DFT results

(101) surface of α-cristobalite SiO2 with 4.9 chlorine atoms per square nanometer, etch step (*O)2SiCl2 + HCl(g) → (*O)SiCl3 + *OH (HCl breaking the Si-O back bond; once the site has reacted with 1 HCl), 1.63 nm² cell
functional: rev-vdW-DF2//r²SCAN+rVV10
remark: not checked against measurements
energy of adsorption before reaction (negative = favourable): -0.12 eV
reaction energy from separated reactants to product: 0.90 eV
ΔEr for the best of the sites examined (separated reactants to product): -0.03 eV